{"formula": "the aqueous cleavage of the Si-O bond of Si(C6H5)(OH)2-OSiH3 (a cluster model of a low-k film or a silane's monolayer) by F⁻", "case": "3 further explicit waters, etchant at 1 mol/L, associative path", "xc": "PBE0-D3(BJ)/SMD//B3LYP-D4", "remark": "this method missed its lab check", "Gibbs energy change ΔG for forming the prereaction complex from the separated reactants at 25 °C [kJ mol⁻¹]": 5.7, "Gibbs energy of activation Δ‡G for TS1 measured from the isolated reactants (formation of the Si-F bond, 25 °C) [kJ mol⁻¹]": 38.2, "free energy ΔG of the reaction intermediate referenced to infinitely separated reactants (adduct, 25 °C) [kJ mol⁻¹]": 35.5, "ΔG‡(TS2) with respect to the separated reactants for Si–O bond scission at 25 °C [kJ mol⁻¹]": 61.3, "G_rel of the product complex (25 °C, reference: infinitely separated reactants) [kJ mol⁻¹]": 22.2}
{"formula": "rupture of the Si–N linkage upon H2PO4⁻ attack on Si(NH2)F2–N(SiH3)2 (a molecular model of silicon nitride) in aqueous media", "case": "3 further explicit waters, etchant at 1 mol/L, associative path", "xc": "LC-ωPBE-D3(BJ)/SMD//B3LYP-D4", "remark": "this method missed its lab check", "Gibbs energy change ΔG for forming the prereaction complex from the separated reactants at 25 °C [kJ mol⁻¹]": 18.1, "ΔG for forming the first intermediate, an adduct, from the separate reactants at 25 °C [kJ mol⁻¹]": -2.6, "ΔG(separated reactants → TS2) at 25 °C with 2 H transfers in TS2 [kJ mol⁻¹]": 3.2, "free energy of intermediate 2 (an adduct) with respect to the isolated reactants at 25 °C [kJ mol⁻¹]": -32.7, "TS3 free energy referenced to the free reactants (Si-O bond making, 25 °C) [kJ mol⁻¹]": -13.4, "Gibbs free energy of the third intermediate (adduct) relative to the separated reactants at 25 °C [kJ mol⁻¹]": -37.0}
{"formula": "the aqueous oxidation of the Si-Si bond of Si(SiH3)(OH)2-SiH3 (a cluster model of silicon) by H2O2", "case": "6 further explicit waters, etchant at 1 mol/L, multistep oxidation", "xc": "PBE0-D3(BJ)/SMD//B3LYP-D4", "remark": "this method missed its lab check", "Gibbs energy change ΔG for forming the prereaction complex from the separated reactants at 25 °C [kJ mol⁻¹]": 9.6, "free energy ΔG of the reaction intermediate referenced to infinitely separated reactants (adduct, 25 °C) [kJ mol⁻¹]": 62.9, "G_rel of TS2 (Si–O formation + Si–Si scission + O–O scission + H transfer, 25 °C, zero at isolated reactants) [kJ mol⁻¹]": 74.3, "G_rel of the product complex (25 °C, reference: infinitely separated reactants) [kJ mol⁻¹]": -514.3}
{"formula": "aqueous cleavage of the Si-N bond of SiCl(OH)2-NHSiH3 (a cluster model of nitride with leftover Cl) by H2F3⁻", "case": "3 further explicit waters, etchant at 1 mol/L, associative path", "xc": "PBE0-D3(BJ)/SMD//B3LYP-D4", "remark": "this method missed its lab check", "Gibbs energy change ΔG for forming the prereaction complex from the separated reactants at 25 °C [kJ mol⁻¹]": 5.2, "ΔG at 25 °C from the separated reactants to the first transition state (Si–F bond formation with hydrogen transfer) [kJ mol⁻¹]": 37.8, "ΔG for forming the first intermediate, an adduct, from the separate reactants at 25 °C [kJ mol⁻¹]": 2.1, "relative Gibbs energy of TS2 (hydrogen transfer, 25 °C, separated reactants as zero) [kJ mol⁻¹]": 16.4, "free energy of intermediate 2 (an adduct) with respect to the isolated reactants at 25 °C [kJ mol⁻¹]": -10.7, "TS3 free energy vs. free reactants (Si-N bond rupture, 25 °C) [kJ mol⁻¹]": 2.5}
{"formula": "aqueous Sn(OH)-OSnOH + HCl reaction (Sn–O cleavage, SnO cluster model)", "case": "3 further explicit waters, etchant at 1 mol/L, its parts already together, a path on which the metal first binds the new group", "xc": "ωB97M-V/SMD//B3LYP-D4", "remark": "this method missed its lab check; includes the metal's uptake of water; the metal may hold too few waters; forms with a further bridge, which can be much lower, were left out", "Gibbs energy change ΔG for forming the prereaction complex from the separated reactants at 25 °C [kJ mol⁻¹]": -122.4, "G(TS1) − G(separated reactants) at 25 °C (forming Sn–Cl and breaking Sn–O with H transfer) [kJ mol⁻¹]": -118.2, "free energy at 25 °C of the intermediate with the bond unbroken and a new non-aqua ligand on the metal centre, relative to the isolated reactants [kJ mol⁻¹]": -127.5, "G_rel of the product complex (25 °C, reference: infinitely separated reactants) [kJ mol⁻¹]": -112.7}
{"formula": "the aqueous cleavage of the Ge-Si bond of Ge(SiH3)(OH)2-SiH3 (a cluster model of SiGe) by water", "case": "2 further explicit waters, in pure water, direct path with no adduct", "xc": "r2SCAN-D4/SMD//B3LYP-D4", "remark": "this method missed its lab check", "Gibbs energy change ΔG for forming the prereaction complex from the separated reactants at 25 °C [kJ mol⁻¹]": 10.2, "Gibbs free energy of the first transition state (Ge-O bond formation and Ge-Si bond cleavage) relative to the separated reactants at 25 °C [kJ mol⁻¹]": 156.2, "ΔG(separated reactants → intermediate) at 25 °C, with the bond cleaved and a new substituent on the central atom [kJ mol⁻¹]": 146.7, "G_rel of the product complex (25 °C, reference: infinitely separated reactants) [kJ mol⁻¹]": -12.4}
{"formula": "joint attack of aqueous HF and H3O⁺ on cluster-modeled low-k organosilicate (Si(CH3)F2-OSiH3) with Si-O bond rupture", "case": "3 further explicit waters, etchant at 1 mol/L, its parts already together, associative path", "xc": "r2SCAN-D4/SMD//B3LYP-D4", "remark": "this method missed its lab check", "Gibbs energy change ΔG for forming the prereaction complex from the separated reactants at 25 °C [kJ mol⁻¹]": 37.3, "ΔG at 25 °C from the separated reactants to the first transition state (Si–F bond formation with hydrogen transfer) [kJ mol⁻¹]": 63.9, "ΔG for forming the first intermediate, an adduct, from the separate reactants at 25 °C [kJ mol⁻¹]": 61.9, "ΔG(separated reactants → TS2) at 25 °C with 2 H transfers in TS2 [kJ mol⁻¹]": 54.8, "free energy of intermediate 2 (an adduct) with respect to the isolated reactants at 25 °C [kJ mol⁻¹]": 50.1, "TS3 free energy vs. free reactants (Si-O bond rupture, 25 °C) [kJ mol⁻¹]": 58.0}
{"formula": "the aqueous cleavage of the Si-Si bond of SiH3-SiH3 (a cluster model of silicon) by water", "case": "6 further explicit waters, in pure water, associative path", "xc": "r2SCAN-D4/SMD//B3LYP-D4", "remark": "this method missed its lab check", "Gibbs energy change ΔG for forming the prereaction complex from the separated reactants at 25 °C [kJ mol⁻¹]": 25.0, "Gibbs energy change at 25 °C on going from the separated reactants to transition state 1 (Si-O formation accompanied by 2 H transfers) [kJ mol⁻¹]": 95.8, "ΔG for forming the first intermediate, an adduct, from the separate reactants at 25 °C [kJ mol⁻¹]": 92.2, "free energy of the second transition state (Si–Si bond breaking) with respect to the isolated reactants at 25 °C [kJ mol⁻¹]": 113.6, "relative free energy of the bond-cleaved second intermediate bearing a new group on its center (25 °C, sum of isolated reactants set to zero) [kJ mol⁻¹]": 92.7, "G(TS3, H transfer) − G(isolated reactants) at 25 °C [kJ mol⁻¹]": 88.1}
{"formula": "aqueous Sn(OH)2F-OSn(OH)3 + H3PO4 reaction (Sn–O cleavage, SnO2 cluster model)", "case": "3 further explicit waters, etchant at 1 mol/L, a path on which the metal first binds the new group", "xc": "ωB97M-V/SMD//B3LYP-D4", "remark": "this method missed its lab check; includes the metal's uptake of water; the metal may hold too few waters; forms with a further bridge, which can be much lower, were left out", "Gibbs energy change ΔG for forming the prereaction complex from the separated reactants at 25 °C [kJ mol⁻¹]": -92.6, "ΔG at 25 °C from the separated reactants to the first transition state (Sn–O bond formation with hydrogen transfer) [kJ mol⁻¹]": -87.7, "free energy at 25 °C of the intermediate with the bond unbroken and a new non-aqua ligand on the metal centre, relative to the isolated reactants [kJ mol⁻¹]": -138.8, "G_rel of the product complex (25 °C, reference: infinitely separated reactants) [kJ mol⁻¹]": -103.0}
{"formula": "aqueous Si-O bond cleavage by the HF + H3O⁺ pair in the silylated oxide or low-k film cluster model Si(CH2Cl)(CH3)2-OSiH3", "case": "3 further explicit waters, etchant at 1 mol/L, its parts already together, direct path with no adduct", "xc": "ωB97M-V/C-PCM//B3LYP-D4", "remark": "this method missed its lab check", "Gibbs energy change ΔG for forming the prereaction complex from the separated reactants at 25 °C [kJ mol⁻¹]": 33.3, "Gibbs energy at 25 °C of the activated complex (formation of Si–F, rupture of Si–O, 3 hydrogen transfers) taking the separated reactants as zero [kJ mol⁻¹]": 91.0, "G_rel of the product complex (25 °C, reference: infinitely separated reactants) [kJ mol⁻¹]": 16.8}
{"formula": "the aqueous cleavage of the Ti-O bond of Ti(OH)3-OTi(OH)3 (a cluster model of TiO2) by HCl", "case": "3 further explicit waters, etchant at 1 mol/L, its parts already together, a path on which the metal first binds the new group", "xc": "ωB97M-V/SMD//B3LYP-D4", "remark": "this method missed its lab check; includes the metal's uptake of water; the metal may hold too few waters; forms with a further bridge, which can be much lower, were left out", "Gibbs energy change ΔG for forming the prereaction complex from the separated reactants at 25 °C [kJ mol⁻¹]": -38.2, "Gibbs energy of activation Δ‡G for TS1 measured from the isolated reactants (formation of the Ti-Cl bond, 25 °C) [kJ mol⁻¹]": -22.8, "free energy at 25 °C of the intermediate with the bond unbroken and a new non-aqua ligand on the metal centre, relative to the isolated reactants [kJ mol⁻¹]": -26.0, "ΔG‡(TS2) with respect to the separated reactants for Ti–O bond scission at 25 °C [kJ mol⁻¹]": 5.9, "G_rel of the product complex (25 °C, reference: infinitely separated reactants) [kJ mol⁻¹]": -5.8}
{"formula": "Si-Ge bond oxidation in SiGe (modeled as a Si(OH)2F-GeH3 cluster) by peracetic acid (PAA) in aqueous solution", "case": "3 further explicit waters, etchant at 1 mol/L, multistep oxidation", "xc": "ωB97M-V/C-PCM//B3LYP-D4", "remark": "this method missed its lab check", "Gibbs energy change ΔG for forming the prereaction complex from the separated reactants at 25 °C [kJ mol⁻¹]": 14.6, "ΔG at 25 °C from the separated reactants to the first transition state (Si–O bond formation with hydrogen transfer) [kJ mol⁻¹]": 56.6, "free energy ΔG of the reaction intermediate referenced to infinitely separated reactants (adduct, 25 °C) [kJ mol⁻¹]": 56.3, "Gibbs free energy of TS2 (Ge–O bond formation, Si–Ge and O–O bond cleavage, H transfer) relative to the separated reactants at 25 °C [kJ mol⁻¹]": 71.7, "G_rel of the product complex (25 °C, reference: infinitely separated reactants) [kJ mol⁻¹]": -455.8}